DFT results

r2SCAN+U gives CsMnVO4 (space group F-43m) a min(donor d weight at VB edge, acceptor d weight at CB edge) of 53 %.
r2SCAN predicts that double perovskite Ba2MnMoO6 has a min(donor d weight at VB edge, acceptor d weight at CB edge) of 57 %.
r2SCAN+U gives MnSnWO6 (space group P42nm) a min(donor d weight at VB edge, acceptor d weight at CB edge) of 49 %.
r2SCAN+U gives CoVO3F (space group Pc) a min(donor d weight at VB edge, acceptor d weight at CB edge) of 70 %.
r2SCAN+U gives CoWO4·H2O (space group C2/c) a min(donor d weight at VB edge, acceptor d weight at CB edge) of 10 %.
r2SCAN+U gives Sr2MnMoO6 (space group P21/c) a min(donor d weight at VB edge, acceptor d weight at CB edge) of 53 %.
r2SCAN+U predicts that MnTaO3F (space group P21) has a min(donor d weight at VB edge, acceptor d weight at CB edge) of 58 %.
r2SCAN+U predicts that MnNb2O6 (space group P42/mnm) has a min(donor d weight at VB edge, acceptor d weight at CB edge) of 51 %.